Simulation summary

[r²SCAN+rVV10] clean C54-TiSi2(001), surface Ti atom (bonded to 7 Si, and to O and C of the adsorbate; level with the adsorbate-free surface's top heavy atom; one of 2 alike) beside intact adsorbed W(CO)6, areal coverage of 0.64 per square nanometer (remark: the thin slab distorts; the surface is metastable, as it has a lower form; at best metastable, as a reacted form is lower): smallest bonded Ti–Si distance = 2.56 Å, d_max(Ti–Si) = 2.97 Å, Ti(surface)-O(adsorbate) bond distance = 1.89 Å, Ti(surface)-C(adsorbate) bond distance = 2.18 Å